| Crystal | Space group | Method | Bulk modulus B [GPa] |
|---|---|---|---|
| Ga4Cu3RhCa2 | P-4m2, no. 115 | DFT-r2SCAN | 87 |
| Hf4ZrN5 | I4/m | DFT-r2SCAN | 279 |
| CaZnVF6 | P-31c | r2SCAN+U | 82 |
| Fe2Ca2O5 | Ima2, no. 46 | r2SCAN+U | 137 |
| N2O3 | P212121, no. 19 | r2SCAN+rVV10 | 10 |
| Ga2CuPd4Sc | P4/mmm, no. 123 | DFT-r2SCAN | 155 |
| SnRhLa | P-62m, no. 189 | DFT-r2SCAN | 100 |
| MgYGe | I4/mmm, no. 139 | DFT-r2SCAN | 71 |
| InZnCuY | F-43m, no. 216 | DFT-r2SCAN | 85 |
| Pr3Tl5 | Cmcm | DFT-r2SCAN | 56 |
| Hg3AsO4 | P21/c, no. 14 | DFT-r2SCAN | 37 |
| ZnBeS2 | Cm | DFT-r2SCAN | 87 |
| β-LaS2 | - | DFT-r2SCAN | 71 |
| AuCoTi4 | P4/mmm, no. 123 | DFT-r2SCAN | 144 |
| NiV6Ge | Pm-3, no. 200 | DFT-r2SCAN | 200 |
| Al4Zn3PdLa2 | P-4m2, no. 115 | DFT-r2SCAN | 83 |
| In2RhBa | Cmcm, no. 63 | DFT-r2SCAN | 47 |
| GaZrHf2 | P4/mmm, no. 123 | DFT-r2SCAN | 111 |
| GaCdSbSe | R3m, no. 160 | r2SCAN+rVV10 | 54 |
| Ga2Na2GeSe6 | Fdd2, no. 43 | r2SCAN+rVV10 | 27 |
| CoScGe | P-62m, no. 189 | DFT-r2SCAN | 117 |
| Y2Cu5Zn5 | Pmmm | DFT-r2SCAN | 108 |
| Mg2Rh5Si2Sb | P4/mbm | DFT-r2SCAN | 165 |
| ZrMn2Te4 | C2/m, no. 12 | r2SCAN+rVV10 | 46 |
| SnPtPr | P-62m, no. 189 | DFT-r2SCAN | 107 |
| AgAlSnTe4 | I-4 | r2SCAN+rVV10 | 30 |
| SrPtF6 | P-31c | DFT-r2SCAN | 18 |
| Ta5LaK2O15 | P4/mbm, no. 127 | DFT-r2SCAN | 182 |
| IrFeTi6 | I4/mmm, no. 139 | DFT-r2SCAN | 131 |
| Pd2LaCa | Pmc21, no. 26 | DFT-r2SCAN | 64 |
| NbCuK2Se4 | Fddd, no. 70 | r2SCAN+rVV10 | 23 |
| Cu4NiSc5 | P4/mmm, no. 123 | DFT-r2SCAN | 100 |